{"compound": "Y₃RuIn₃Ge₂", "space_group": "P6̄2m, no. 189", "method": "DFT-r2SCAN", "spectral reflectance R(λ) at 450 nm [%]": 55, "spectral reflectance R(λ) at 550 nm [%]": 46, "spectral reflectance R(λ) at 633 nm [%]": 47, "spectral reflectance R(λ) at 650 nm [%]": 48}
{"compound": "MoNi₂Ir", "space_group": "Pnma, no. 62", "method": "DFT-r2SCAN", "spectral reflectance R(λ) at 450 nm [%]": 68, "spectral reflectance R(λ) at 550 nm [%]": 65, "spectral reflectance R(λ) at 633 nm [%]": 64, "spectral reflectance R(λ) at 650 nm [%]": 63}
{"compound": "MgZr6In", "space_group": "Pm-3", "method": "DFT-r2SCAN", "spectral reflectance R(λ) at 450 nm [%]": 63, "spectral reflectance R(λ) at 550 nm [%]": 63, "spectral reflectance R(λ) at 633 nm [%]": 65, "spectral reflectance R(λ) at 650 nm [%]": 66}
{"compound": "Cu7In3", "space_group": "P-1", "method": "DFT-r2SCAN", "spectral reflectance R(λ) at 450 nm [%]": 68, "spectral reflectance R(λ) at 550 nm [%]": 68, "spectral reflectance R(λ) at 633 nm [%]": 67, "spectral reflectance R(λ) at 650 nm [%]": 67}
{"compound": "HfNbMn₂", "space_group": "P4/mmm, no. 123", "method": "DFT-r2SCAN", "spectral reflectance R(λ) at 450 nm [%]": 63, "spectral reflectance R(λ) at 550 nm [%]": 65, "spectral reflectance R(λ) at 633 nm [%]": 62, "spectral reflectance R(λ) at 650 nm [%]": 61}
{"compound": "PtCu₂Zn₅", "space_group": "I4/mmm, no. 139", "method": "DFT-r2SCAN", "spectral reflectance R(λ) at 450 nm [%]": 52, "spectral reflectance R(λ) at 550 nm [%]": 65, "spectral reflectance R(λ) at 633 nm [%]": 73, "spectral reflectance R(λ) at 650 nm [%]": 76}
{"compound": "manganese monoboride", "space_group": "Cmcm, no. 63", "method": "DFT-r2SCAN", "spectral reflectance R(λ) at 450 nm [%]": 48, "spectral reflectance R(λ) at 550 nm [%]": 53, "spectral reflectance R(λ) at 633 nm [%]": 52, "spectral reflectance R(λ) at 650 nm [%]": 53}
{"compound": "ordered Ba₀.₅Ca₂.₅Mg₂", "space_group": "P4/mmm, no. 123", "method": "DFT-r2SCAN", "spectral reflectance R(λ) at 450 nm [%]": 57, "spectral reflectance R(λ) at 550 nm [%]": 61, "spectral reflectance R(λ) at 633 nm [%]": 64, "spectral reflectance R(λ) at 650 nm [%]": 64}
{"compound": "NiRhIr", "space_group": "Imm2, no. 44", "method": "DFT-r2SCAN", "spectral reflectance R(λ) at 450 nm [%]": 74, "spectral reflectance R(λ) at 550 nm [%]": 77, "spectral reflectance R(λ) at 633 nm [%]": 79, "spectral reflectance R(λ) at 650 nm [%]": 79}
{"compound": "YIrGa₂", "space_group": "Cmcm, no. 63", "method": "DFT-r2SCAN", "spectral reflectance R(λ) at 450 nm [%]": 44, "spectral reflectance R(λ) at 550 nm [%]": 53, "spectral reflectance R(λ) at 633 nm [%]": 54, "spectral reflectance R(λ) at 650 nm [%]": 52}
{"compound": "Tl₆SeO₁₂", "space_group": "R3̄, no. 148", "method": "DFT-r2SCAN", "spectral reflectance R(λ) at 450 nm [%]": 20, "spectral reflectance R(λ) at 550 nm [%]": 20, "spectral reflectance R(λ) at 633 nm [%]": 20, "spectral reflectance R(λ) at 650 nm [%]": 20}
{"compound": "La₈Mg₂Al", "space_group": "C2/m, no. 12", "method": "DFT-r2SCAN", "spectral reflectance R(λ) at 450 nm [%]": 66, "spectral reflectance R(λ) at 550 nm [%]": 68, "spectral reflectance R(λ) at 633 nm [%]": 68, "spectral reflectance R(λ) at 650 nm [%]": 67}
{"compound": "Rh₂Zn₃Sn₂", "space_group": "P6₃/mmc, no. 194", "method": "DFT-r2SCAN", "spectral reflectance R(λ) at 450 nm [%]": 47, "spectral reflectance R(λ) at 550 nm [%]": 46, "spectral reflectance R(λ) at 633 nm [%]": 44, "spectral reflectance R(λ) at 650 nm [%]": 44}
{"compound": "SrPdCu₂Ga₄", "space_group": "R3̄m, no. 166", "method": "DFT-r2SCAN", "spectral reflectance R(λ) at 450 nm [%]": 46, "spectral reflectance R(λ) at 550 nm [%]": 53, "spectral reflectance R(λ) at 633 nm [%]": 64, "spectral reflectance R(λ) at 650 nm [%]": 65}
{"compound": "Ca₄Ag₂O", "space_group": "I4/mmm, no. 139", "method": "DFT-r2SCAN", "spectral reflectance R(λ) at 450 nm [%]": 24, "spectral reflectance R(λ) at 550 nm [%]": 65, "spectral reflectance R(λ) at 633 nm [%]": 64, "spectral reflectance R(λ) at 650 nm [%]": 65}
{"compound": "Cu₈Au₃", "space_group": "C2/m, no. 12", "method": "DFT-r2SCAN", "spectral reflectance R(λ) at 450 nm [%]": 54, "spectral reflectance R(λ) at 550 nm [%]": 64, "spectral reflectance R(λ) at 633 nm [%]": 69, "spectral reflectance R(λ) at 650 nm [%]": 70}